First-principles data

Within r2SCAN+rVV10, Zn12Sb2S15 (Cm) is found to have a mean atomic volume of 21 Å^3/atom. Within HSE06, ordered ZnSe0.5S0.5 (P-4m2) is found to have a mean atomic volume of 22 Å^3/atom. AgBSe2 (I-42d) was studied in GW (G₀W₀@r2SCAN), where its calculated energy gap equals 2.8 eV. Within r2SCAN+rVV10, KAlSe2 (C2/c) (no spin) is found to have a formation energy of -1.3 eV/atom.